Calculated properties

r2SCAN meta-GGA run on IrAl3 (P63/mmc) finished: vibrational Helmholtz free energy at 50 K = 46 meV per atom, vibrational Helmholtz free energy at 100 K = 43 meV per atom, vibrational Helmholtz free energy at 200 K = 30 meV per atom, vibrational Helmholtz free energy at 298 K = 8 meV per atom, vibrational Helmholtz free energy at 600 K = -101 meV per atom, vibrational Helmholtz free energy at 1000 K = -303 meV per atom
r2SCAN meta-GGA run on zirconium(IV) molybdate (C2/m) finished: valence band edge slope dE_v/dT at 300 K with fixed lattice parameters = 0.53 meV/K, zero-point renormalization of the valence band maximum at fixed lattice parameters = 326 meV, electron–phonon renormalisation of the valence band maximum at 300 K with fixed lattice parameters = 423 meV
r2SCAN meta-GGA run on B1 Mg1 O3 Rb1 (P213) finished: NN B–O separation = 1.37 Å, NN Mg–O separation = 2.12 Å, NN Rb–O separation = 2.85 Å
HSE06+SOC run on wurtzite indium monoantimonide, electron carriers finished: S at carrier concentration 1e+18 cm⁻³ and T = 300 K = -73 uV/K, S at carrier concentration 1e+19 cm⁻³ and T = 300 K = -30 uV/K
r2SCAN meta-GGA run on PbZrO3 (P21/c), at 300 K finished: 100 × F_cubic/F_harmonic at classical thermal displacements = 16, percentage contribution of four-phonon processes to the scattering of heat-carrying phonons = 8, percentage of lattice thermal conductivity from wave-like tunnelling = 17
r2SCAN+rVV10 run on Ba1 Cu1 Se1 Te2 Y1 (Cmcm) (remark: without LO-TO splitting) finished: highest Γ-point phonon frequency = 182 cm⁻¹
r2SCAN+rVV10 run on rhombohedral indium(II) selenide finished: rms displacement of In along c at 298 K = 0.149 Å, square root of the mean-square displacement (MSD) of In along an axis normal to c at 298 K = 0.126 Å, rms displacement of Se along c at 298 K = 0.150 Å, square root of the mean-square displacement (MSD) of Se along an axis normal to c at 298 K = 0.118 Å
r2SCAN+U run on Ni3 O8 Zn2 (P63mc) finished: rms displacement of Zn along c at 298 K = 0.079 Å, square root of the mean-square displacement (MSD) of Zn along an axis normal to c at 298 K = 0.069 Å, rms displacement of Ni along c at 298 K = 0.063 Å, square root of the mean-square displacement (MSD) of Ni along an axis normal to c at 298 K = 0.051 Å, rms displacement of O along c at 298 K = 0.078 Å, square root of the mean-square displacement (MSD) of O along an axis normal to c at 298 K = 0.068 Å
r2SCAN meta-GGA run on Al8SbAs7 (F-43m) finished: direction-averaged coefficient of linear thermal expansion (CLTE) at 300 K = 4.7 ppm/°C, mean coefficient of linear thermal expansion from 300 to 1000 K = 5.5 ppm/°C, coefficient of thermal expansion at 300 K in the full quasiharmonic approximation = 4.8 ppm/°C, Grüneisen parameter γ at 300 K = 0.65, thermal pressure coefficient γV at 300 K = 1.0 MPa/K, volumetric expansion from zero-point vibrations relative to the static lattice = 0.43 % of volume
r2SCAN meta-GGA run on Ga2 Ge1 Se1 (I-42d) (remark: signs depend on the cell's orientation) finished: ionic part of the EO coefficient r63 = -0.13 pm/V, ionic part of the EO coefficient r41 = -0.41 pm/V
r2SCAN meta-GGA run on Na2 S2 Zn1 (Ibam), temp. 300 K finished: phonon thermal conductivity along the a axis = 1.7 W/(m K), b-axis lattice thermal conductivity = 1.2 W/(m K), κL,c = 1.2 W/(m K)
r2SCAN+rVV10 run on AuSeO3 (P-1) finished: formation enthalpy = -0.50 eV per atom